With r²SCAN, we obtain for Ti5Pt4Ga [P4/mmm] a bulk modulus of 184 GPa.
With r²SCAN, we obtain for Pt6ZnGa [No. 123] a bulk modulus of 238 GPa.
Calculations on LiCuVO4 (lithium copper vanadate) [No. 74] with r²SCAN yield a bulk modulus of 103 GPa.
Calculations on KLaFe(CN)6 [P-31c] with r²SCAN yield a bulk modulus of 31 GPa.